Crystal	Symmetry	System	Theory	Result
La2Pd4Ge3Si	P-4m2	neutral La vacancy, 30-atom cell, from the pure elements	DFT-PBEsol	ΔE_f 4.57 eV
orthorhombic Sc3BiTe2 (scandium bismuth telluride)	Immm	(001) face, film 6.2 angstroms in thickness	HSE12s	computed energy gap 0.00 eV